Computed values

SiH3Cl adsorbed on bare Co(0001), coverage 1.19 per nm², reacted: split into SiH2Cl (on Co) and H (on Co), 1 Si-H bond opened by RPBE -> min. d(Si–Co), adsorbate Si to surface Co 2.25 Å
amorphous InGaZnO4 of low density (5.24 g/cm³), O atom (bonded to 2 In, 1 Ga and 1 Zn; 3.75 Å from the defect) at an O vacancy (charge +2; the missing O was bonded to 2 Ga and 2 Zn; nearest metals Zn at 1.8 Å, Zn at 2.5 Å, Ga at 2.5 Å, Ga at 2.6 Å and Zn at 3.5 Å) by HSE06 on r²SCAN geometries (remark: such values missed their lab check; a learned potential made the glass; includes a lasting rearrangement of the glass) -> ¹⁷O quadrupolar coupling constant C_Q -0.80 MHz
gaseous ZnC8H19NO in the saturated vapor over solid Zn2(C6H14NO)2(Et)2 (C6H14NO has SMILES CC([O-])CCN(C)C), molecular crystal, space group P-1, 2 formula units per primitive cell by PBE0-D4//rev-vdW-DF2 (remark: the same calculation in rev-vdW-DF2 missed its lab check on differences between like compounds; melting and decomposition are ignored; this method overstates metal-organics' vapor pressures, on average over tenfold; the volume may be wrong, to judge by measurements) -> mole fraction x at the 1 Torr vapor-pressure temperature 1.4e-05
hydroxylated (0001) surface of α-quartz SiO2 with 9.7 geminal silanol groups nm⁻², etch step (*O)2SiF(OH) + HF(g) + H2O(g) → (*O)SiF2(OH) + *OH + H2O(g) (HF breaking the Si-O back bond, with H2O as the proton's relay), lateral cell area of 1.44 nm² by rev-vdW-DF2//r²SCAN+rVV10 (remark: not checked against measurements) -> combined adsorption energy of the two reactant molecules before reaction (negative = exothermic) -0.95 eV, reaction energy ΔE = E(separated products) − E(separated reactants) 0.42 eV, reaction energy ΔE = E(separated products) − E(separated reactants), best site found -0.26 eV, ΔE_rxn (separated reactants → adsorbed products, before desorption) -0.15 eV
amorphous oxide with a metal composition of In:Ga:Zn = 2:2:1, O atom (bonded to 2 In and 1 Zn at 1.97 to 2.09 Å), quenched, defect-free, sample ID 5 by r²SCAN (remark: such values missed their lab check; a learned potential made the glass) -> ¹⁷O quadrupolar coupling constant C_Q 4.29 MHz, quadrupolar asymmetry parameter η_Q 0.31
one Ne atom on free-standing monolayer h-BN with a four-atom hole (one N and its three neighbours) whose 6 rim atoms each carry one H by HSE06-D3(BJ) on r²SCAN+rVV10 geometries (remark: r2SCAN+rVV10 missed its lab check on the few such cases measured; partly strain, at r2SCAN+rVV10's lattice constant) -> permeation transition-state energy relative to the gas phase 0.57 eV, translocation barrier measured from the physisorption minimum 0.61 eV
Lu5Ge3C (P6_3/mcm, #193), r2SCAN-optimized geometry by r²SCAN + Boltzmann transport with a constant relaxation time (remark: this method missed its lab check on Hall coefficients for a constant mean free path; so anisotropic that a polycrystal's value can lie far from the mean) -> low-field ordinary Hall constant at 295 K for a field applied along the a direction (positive if hole-like) 11.9 ×10⁻¹⁰ m³/C, 295 K low-field ordinary Hall coefficient (B along c, electrons negative, holes positive) -6.30 ×10⁻¹⁰ m³/C, directional mean of the ordinary Hall coefficient for ω_cτ ≪ 1 at 295 K (R_H < 0 for electrons) 5.83 ×10⁻¹⁰ m³/C
dissociation of adsorbed SiH2I into adsorbed SiH2 and I on the Ni/Si-terminated NiSi(111) surface by harmonic transition-state theory on optB88-vdW//rev-vdW-DF2 (remark: the same calculation in rev-vdW-DF2 missed its lab check on barriers) -> log10(k_f/s⁻¹) at 200 °C 10.0, log10(k_f/s⁻¹) at 300 °C 10.4, log10(k_f/s⁻¹) at 400 °C 10.8, base-10 logarithm of the per-site reverse rate constant in s⁻¹ at 300 °C and unit coverages 6.1
pseudomorphic Nb on the bare Ti-face of TiN(111), 1 ML by r²SCAN+rVV10 (remark: the slab's magnetism may be an artefact) -> vacuum level relative to the Fermi level 4.75 eV, minimum first-layer–substrate Ti distance 2.79 Å, atoms-in-molecules (AIM) charge per atom of the first layer -0.41 e, absolute value of the Hirshfeld-projected spin moment per atom, top layer 0.32 μB, d-band center of the top layer relative to the Fermi level 0.91 eV
MeSO3H adsorbed on Si(100)-(2×1), with one Cl on each dimer atom, molecular adsorbate, areal density 0.85 nm⁻² by ωB97M-V//r²SCAN+rVV10 (remark: not checked against measurements) -> adsorption energy E_ads (negative = exothermic) -0.32 eV
amorphous-phase Na2Si2O5, reaction Na-O + H2O → Na-OH + H-O of one molecule with one Na-O bond, at one 2.2 Å bond picked for a low transition state and for a low product, with the attacked Na bonded to 3 O, and the leaving O to 1 Si and 2 Na at angles of 87° and 145° to the bond, at the transition state by r²SCAN+rVV10 (remark: a learned potential made the glass; other bonds change too; the product is barely a minimum) -> separation between the Na under attack and the departing O 3.42 Å, distance between the attacked Na and the O of the molecule 2.22 Å, distance between the attacking molecule's oxygen and the transferring hydrogen 2.11 Å, distance between the leaving O and the transferred H 0.99 Å
the gas-phase reaction Si(NMe2)4 + H2O → Si(NMe2)3(OH) + HNMe2 by r²SCAN-D4//PBE0-D3(BJ) (remark: not checked against measurements; the barrier from the reactants' complex may be much higher) -> ΔH‡ (298 K), one step, relative to separated reactants 88.4 kJ mol⁻¹
wurtzite ZnO co-doped with Li (8.33% of cation sites) and Al (8.33% of cation sites), zero external stress, random alloy modelled by one Zn40Li4Al4O48 SQS by r²SCAN+rVV10 (remark: not checked against measurements) -> static k value perpendicular to the c-axis at fixed strain 8.59, static relative permittivity ε_r along c at constant strain 9.68
FeB-type HfSi, no grain boundaries, completely diffuse surface scattering, orientation average by r²SCAN + spin-orbit coupling + a Boltzmann size-effect model (remark: not checked against measurements; its bulk resistivity comes from a calculation that missed its lab check) -> square-wire resistivity at 295 K and 5 nm linewidth 104 μΩ·cm, square-wire resistivity at 295 K and 10 nm linewidth 64.6 μΩ·cm, square-wire resistivity at 295 K and 20 nm linewidth 44.2 μΩ·cm, square-wire resistivity at 295 K and 50 nm linewidth 32.0 μΩ·cm
amorphous oxide with a metal composition of In:Ga:Zn = 3:2:1, In atom (bonded to 6 O; 3.05 Å from the defect) at interstitial H (charge +1; as a hydroxyl; nearest metals Ga at 2.4 Å, In at 2.6 Å, Zn at 2.6 Å, Ga at 2.8 Å and In at 3.1 Å) by r²SCAN (remark: such values missed their lab check, which had only other elements; a learned potential made the glass) -> nuclear quadrupole interaction constant C_Q(¹¹⁵In) -148 MHz, quadrupolar asymmetry parameter η_Q 0.20
substrate-free Hf0.5Zr0.5O2 film with a thickness of 8 cation layers, cut parallel to the (101) plane of the polar Pca21 crystal, polar axis c, Hf and Zr in alternate planes, with 1 × (O replaced by N on the positive face and H⁺ added on the negative face) per 37 Å² cell by r²SCAN+rVV10 (remark: not checked against measurements) -> mean M–(μ_2-O) bond distance on the face with positive bound charge 2.01 Å, mean Bader partial charge on oxygen atoms bridging 2 cations at the face toward which the polarization points -1.29 e, mean M–(μ_3-O) bond distance on the face with positive bound charge 2.15 Å, mean Bader partial charge on oxygen atoms bridging 3 cations at the face toward which the polarization points -1.33 e